DFT results

We ran DFT (r2SCAN) on MgAgCu₂(100) [No. 119] (3.8 Å slab) and found that its average nearest-neighbor distance ⟨d_NN⟩ is 2.554 Å, its film thickness (nucleus to nucleus) is 2.583 Å and its closest atom–atom distance is 2.462 Å.

We ran DFT (r2SCAN) on W₅Ag(010) [No. 65] (13.9 Å slab) and found that its average nearest-neighbor distance ⟨d_NN⟩ is 2.683 Å, its film thickness (nucleus to nucleus) is 12.12 Å and its closest atom–atom distance is 2.646 Å.

When Hf₂AsP(101̄0) [No. 166] (4.3 Å slab) is calculated with DFT (PBEsol), the average nearest-neighbor distance ⟨d_NN⟩ is 2.617 Å, the film thickness (nucleus to nucleus) is 3.374 Å and the closest atom–atom distance is 2.535 Å.

We ran hybrid DFT (HSE06) on ScGa₂N₃(010) [No. 36] (8.6 Å slab) and found that its average nearest-neighbor distance ⟨d_NN⟩ is 1.912 Å, its film thickness (nucleus to nucleus) is 6.544 Å and its closest atom–atom distance is 1.810 Å.